First-principles data

| Compound | Space group | System | Theory | Remark | Result |
|---|---|---|---|---|---|
| elemental silicon | - | interstitial Mn (Mnᵢ), total magnetic moment 4 μB for q = +1 and 3 μB for q = 0 | HSE | the carrier changes its orbital on the way; from an extrapolated curve; such barriers missed their lab check, and real ones can be far lower | electron capture barrier E_b (classical, CCD, initial charge state q = +1) 0.05 eV |
| gas-phase reaction [RhCl(PF3)2]2 → 2 RhCl(PF3)2 | - | - | r2SCAN-D4//PBE0-D3(BJ) | not checked against measurements | enthalpy of dissociation at 298 K 217.7 kJ mol⁻¹ |
| 4H-carborundum | - | Mn substituting for Si (Mn_{Si}), Si(h) site, total magnetization 4 μ_B (q = -1) and 5 μ_B (q = -2) | HISS | this method missed its lab check | (1−/2−) charge transition level above the VBM 2.21 eV; (1−/2−) charge transition level below the CBM 1.47 eV |
| two-atom system of uncharged N and Ne in free space | - | lowest state found, classical two-body scattering using the repulsive portion of V(R), COM collision energy | scalar-relativistic r2SCAN | not checked against measurements | momentum transfer cross-section σ_mt at a collision energy of 100 eV 1.43 Å²; momentum transfer cross-section σ_mt at a collision energy of 300 eV 0.766 Å²; momentum transfer cross-section σ_mt at a collision energy of 1000 eV 0.322 Å²; momentum transfer cross-section σ_mt at a collision energy of 3000 eV 0.111 Å² |
| gaseous WClBr | - | name: bromochlorotungsten | ωB97M-V//ωB97X-D3(BJ) | not checked against measurements; a ground state's spin is unsure | vertical ionisation energy (VIE) 8.23 eV; adiabatic ionization potential 7.99 eV; EA_v 1.93 eV |
| model native oxide of Cu: Cu₂O(100), bridging OH coverage 5.6 per nm² | - | reaction Hf(NMe2)4 → Hf(NMe2)3* + NMe2* (Hf(NMe2)4 = tetrakis(dimethylamido)hafnium) at a full inhibitor layer of ethanol (bound by EtOH + OH* → C2H5O* + H2O; 5.6 per nm²), 1.43 nm² surface unit cell, gas-phase pressure of 10 Pa | transition-state theory on HSE06-D3(BJ)//r2SCAN+rVV10 | not checked against measurements; a surface atom is drawn up, over an unknown barrier; from a constrained structure, not a true saddle; with estimated vibrations | decadic logarithm of the rate coefficient in s⁻¹ for reaction out of the adsorbed state at 250 °C -35.9 |
| gas-phase dissociation AlMe(NHtBu)⁻ → Al(NHtBu) + CH3⁻ | - | - | ωB97M-V//ωB97X-D3(BJ) | not checked against measurements | energy of dissociation at 0 K 2.55 eV |
| skutterudite BaPt₄Ge₁₂ | - | geometry optimized at the r²SCAN level | LAK | - | ⟨v_F⟩ 4.51 ×10⁵ m/s |
| gaseous Ti(MeCp)Br3⁺ | - | doublet, cation of: tribromo(methylcyclopentadienyl)titanium | ωB97X-D3(BJ) | - | largest Br-Ti-MeCp angle 115 degrees |
| oxidation of the Si-H bond in the SiGe cluster model Si(GeH₃)₂(SiH₃)-H by aqueous peracetic acid | - | concerted oxidation with 3 additional explicit waters, etchant concentration 1 mol L⁻¹ | ωB97M-V/SMD//B3LYP-D4 | this method missed its lab check; the change with temperature is unreliable; B3LYP-D4 and ωB97M-V disagree, so the saddle may be misplaced; probably too high, as this functional overestimates saddles with a long O-O bond | ΔG‡ at 80 °C (maximum rise in G from the reactants or any prior minimum) 149.8 kJ mol⁻¹; log10 of the Eyring rate constant per bond (s⁻¹) at 80 °C and 1 M etchant -9.3 |
| amorphous Si₂N₂O with surface coverages of 1.7 nm⁻² for NH₂, 3.4 nm⁻² for OH and 3.4 nm⁻² for NH | - | reaction O-H* + PCl3 → O-PCl2* + HCl, 1.18 nm² supercell | rev-vdW-DF2//r2SCAN+rVV10 | r2SCAN+rVV10 missed its lab check on barriers; its edge-sharing tetrahedra may be unusually reactive; one patch of a glass that a learned potential made; the slab has a lower form | energy barrier with respect to the adsorbed state 0.93 eV; ΔE‡ relative to the separated reactants 0.42 eV |
| gaseous WOCl4(AsH3) | - | name: (arsine)tetrachlorooxotungsten | ωB97X-D3(BJ) | - | Hirshfeld charge on W 0.59 e; Hirshfeld charge on O -0.23 e; Hirshfeld net atomic charge on each chlorine -0.14 e; Hirshfeld charge on the arsine ligand 0.18 e |
| amorphous MoO3 with 4.1 OH per nm² (a model of molybdenum's native oxide) | - | reaction [C2H3O2]* + Ru(tmm)(CO)3 → [C2H3O2]Ru(tmm)(CO)2* + CO (Ru(tmm)(CO)3 = tricarbonyl(trimethylenemethane)ruthenium) at a full inhibitor layer of acetic acid (bound by AcOH + OH* → C2H3O2* + H2O; 4.1 per nm²), less one molecule per cell,, 1.46 nm² cell | optB88-vdW//r2SCAN+rVV10 | not checked against measurements; a structure isn't fully relaxed; one patch of a glass that a learned potential made; the reference layer relaxed to a lower form | reaction energy from the separated reactants to the adsorbed products 0.49 eV; reaction energy from the separated reactants to the separated products 0.76 eV |
| cyclic surface species cyclo[C(CH₂CH₃)(SiH₃)CHCHCHCH] on the mixed nickel/silicon-terminated NiSi(111) face | - | - | r2SCAN+rVV10//rev-vdW-DF2 | the same calculation in rev-vdW-DF2 missed its lab check; some starts fell apart, so it may be short-lived | adsorption energy ΔE_ads (exothermic negative) -2.06 eV; ΔE_form with CH₄, SiH₄ and H₂ gases as the energy reference 6.10 eV |
| a shorted capacitor of tetragonal (P4mm) BaTiO3 (001) between V(001) electrodes | - | 16 cation planes thick, ending in TiO2 below and BaO above, bcc V strained to fit the film, abrupt single-domain model, polarized away from the top interface, reached by spontaneous reversal from the opposite polarity | PBEsol on r2SCAN+rVV10 geometries | the same calculation in HSE06 missed its lab check; the electrode is strained by up to 5.9%; carriers spilled into the film in r2SCAN+rVV10, so barriers and fields reflect a pinned band edge, not the interface | n-type Schottky barrier with polarisation pointing away from the interface -0.46 eV; conduction-band offset from the electrode Fermi level (P toward the interface) -0.05 eV; Schottky barrier for holes Φ_Bp (P away from the contact) 2.29 eV; hole Schottky barrier height with polarization pointing toward the interface 1.88 eV |
| a-InGaZnO (In:Ga:Zn = 2:1:2) | - | O atom (of a hydroxyl; neighbours Ga at 2.04 Å (which has 5 O), Ga at 2.07 Å (5 O), Zn at 2.13 Å (5 O); H at 0.974 Å; 0.97 Å from the defect) at interstitial H (charge +1; as a hydroxyl; nearest metals Ga at 2.3 Å, Zn at 2.4 Å, Ga at 2.5 Å, Ga at 2.9 Å and In at 3.3 Å), broadening = 1 eV, energy calibrated to expt. ZnO peak | LAK with a full core hole on r2SCAN geometries | such values missed their lab check; a learned potential made the glass; includes a lasting rearrangement of the glass | onset energy of the oxygen K-edge NEXAFS spectrum at the 0.25 Mb level 534.13 eV; O K-edge absorption centroid position in the 528–548 eV window 539.58 eV; 1st peak energy in O K-XANES (of 3 peaks) 536.2 eV; O K-edge photoabsorption peak location (no. 2 of 3) 540.5 eV; O K-edge absorption peak energy (3rd of 3 peaks) 544.5 eV |
| aminated monoclinic HfO2(001), with 3.8 bridging NH2 and 3.8 bridging OH per nm², after adsorbing 7.6 HCl per nm² | - | reaction HCl(g) → HCl(surface, split or whole), 1.05 nm² cell | r2SCAN+rVV10 | not checked against measurements; a rebuilt layer, which a real surface needn't reach; the starting surface has a lower form | mean energy of reaction for building up this coverage from zero -1.43 eV; average reaction energy from 5.7 per nm² to this coverage -1.17 eV |
| the product complex of the gas-phase ligand exchange Al(CH3)2Cl + BH3 → AlH(CH3)Cl + BH2CH3 | - | singlet | ωB97M-V//ωB97X-D3(BJ) | not checked against measurements | ΔH_298 with respect to the isolated reactants -137.8 kJ mol⁻¹ |
| zinc-blende GaP | F-43m | Ru on Ga's site, net spin 0 μB at charge +1 and 1 μB at charge 0 | r2SCAN + one-dimensional multiphonon theory with HSE06 coupling | other routes probably dominate; such values missed their lab check badly, and real capture can be far faster | σ_p(T = 300 K) for direct multiphonon capture of a hole at a defect of charge 0 4e-19 cm² |
| oxygen vacancy near the interface of (0001)-oriented GaN with Al₂O₃ | - | 2.7 Å into the amorphous Al2O3 from interface 1, the Ga face, (0001), of GaN against Al2O3, total charge +1, reaction: H in the O vacancy → the vacancy + H on a nearby anion | r²SCAN | one path at one site in one model; not checked against measurements | forward energy barrier 2.15 eV; reverse barrier 0.48 eV; reaction energy, ΔE 1.67 eV |
| O-site F dopant in amorphous InGaZnO (In/Ga/Zn = 1/3/6) | - | O site, original bond lengths 1.82 Å (Ga), 1.87 Å (Zn), 1.94 Å (Zn) | r²SCAN | a learned potential made the glass; not checked against measurements; one site in one model | energy change on filling the oxygen vacancy from ½F₂ (charge 0 before and +1 after, Fermi level at the conduction band edge, negative if favourable) -3.99 eV; energy change on filling the oxygen vacancy from ½F₂ (charge +2 before and +1 after, Fermi level at the conduction band edge, negative if favourable) -4.66 eV |
| LiNbO3-type lithium metatantalate | - | interstitial Al (Alᵢ), each chemical potential set to the energy per atom of the pure element | r2SCAN with HSE06 band edges | a lower state may be missing; the guest may have taken a host atom's site; not checked against measurements | energy of defect formation with the Fermi level at the gap centre -4.83 eV; preferred defect charge q with the electron chemical potential at mid-gap 3 e |
| bare RuAl(110) | - | surface Ru atom (bonded to 6 Al and 4 Ru, and to Cl of the adsorbate; 0.1 Å above the adsorbate-free surface's top heavy atom; one of 3 alike) beside reacted TaCl5 (split into Cl4Ta (on Al and Ru) and Cl (on Al and Ru)), coverage 1.00 per nm² | r2SCAN ΔSCF on r2SCAN+rVV10 geometries | its lab check passed, but had no case like this; its calibration, in a metal, may not carry over; other products may be lower | binding energy E_b of the ruthenium 3d5/2 level with respect to the Fermi energy after calibration to one experimental line 278.69 eV |
| bixbyite In2O3 | Ia-3 | interstitial Ag | DD-RSH-CAM + a hydrogenic model with r2SCAN's band mass | a lower state may be missing; less sure for a partly filled d or f shell; the host's gap may be too wide; this method missed its lab check | (1+/0) charge transition level above the VBM 3.65 eV; (1+/0) charge transition level below the CBM 0.03 eV |
| Ge(100)-(2×1) surface with every surface dimer terminated by one Cl per atom | - | etch step (*Ge)GeCl3 → *GeCl + GeCl2(g) (GeCl2 leaving; once the site has reacted with 2 HCl), 1.28 nm² surface cell | HSE06-D3(BJ)//r2SCAN+rVV10 with a ωB97M-V cluster correction | not checked against measurements; includes the strain of a crowded layer | reaction energy to the adsorbed products, before desorption 0.03 eV |
| SiH3 adsorbed on bare Co(0001) | - | coverage 1.19 per nm², intact | r2SCAN+rVV10 | - | deformation energy of the surface 0.12 eV; adsorbate preparation energy 0.76 eV; E_int between the deformed adsorbate and surface -4.24 eV; ΔE_c,nl on adsorption (nonlocal dispersion term) -0.27 eV; zero-point vibrational energy difference upon adsorption 0.05 eV; maximum harmonic frequency of the adsorbate 2211 cm⁻¹ |
| amorphous SiO2 with 4.1 OH per nm² | - | C atom (in a molecule with no bond to the surface; bonded to 3 H and C; C-C 1.52 Å) of intact adsorbed (2,4-dimethylpentadienyl)(ethylcyclopentadienyl)ruthenium, coverage 0.69 per nm² | r2SCAN ΔSCF on r2SCAN+rVV10 geometries | its lab check passed, but had no case like this; one small patch, and a learned potential made the glass; the surface is metastable, as it has a lower form | C 1s XPS peak position on a binding-energy scale zeroed at the adsorbate-free surface's vacuum level and calibrated with one measured line 289.83 eV |
| In adatom on a free-standing 1T-PtSe₂ monolayer with a nearest-neighbour Se divacancy across the layer, one vacancy in the top and one in the bottom face | - | - | r2SCAN+rVV10 | not checked against measurements; may not be converged; leaving the opening costs more | trans-sheet penetration energy barrier measured from the deepest adsorption or binding site 0.96 eV |
| the second intermediate in the aqueous cleavage of the Si-O bond of Si(OSiH3)(OH)2-OSiH3 (a cluster model of SiO2) by HF | - | 4 further explicit waters, etchant at 1 mol/L, associative path; at this point: adduct | ωB97M-V/SMD//B3LYP-D4 | - | Si–O(leaving group) Wiberg bond index 0.67; IAO-derived charge of the silicon center 1.92 e; IAO-derived partial atomic charge on the O being displaced -1.01 e; Si–F Wiberg index for the newly created bond 0.52 |
| O vacancy in a stack of orthorhombic Hf0.5Zr0.5O2 between W(001) electrodes with 6.0 more O per nm² | - | in orthorhombic Hf₀.₅Zr₀.₅O₂, 8.9 Å from the outermost electrode plane at interface 2, site coordinated by 2 Hf and 1 Zr, 7.5×10¹³ cm⁻² | r²SCAN | one site in one model; the charge is unsure | defect charge state in electronic equilibrium with the electrode 2 e |
| gaseous RhF4 | - | name: rhodium tetrafluoride | B2GP-PLYP-D3(BJ)//ωB97X-D3(BJ) | not checked against measurements | vertical ionisation energy (VIE) 12.57 eV; EA_v 4.52 eV; electron affinity (adiabatic) 4.85 eV; vertical detachment energy (VDE) of the anion 5.12 eV |
| (Ba, Nb) co-doped monoclinic ZrO₂ (P21/c) with 3.12% Ba and 6.25% Nb on the cation sites | - | unstressed, disorder represented by a single Zr₂₉Nb₂BaO₆₄ quasirandom cell | r2SCAN+rVV10 | - | effective number of nearest neighbors of Nb 6.6; mean interatomic distance from Nb to its bonded neighbors 2.048 angstrom; effective number of nearest neighbors of Zr 6.7; mean interatomic distance from Zr to its bonded neighbors 2.143 angstrom; effective number of nearest neighbors of Ba 6.7; mean interatomic distance from Ba to its bonded neighbors 2.485 angstrom |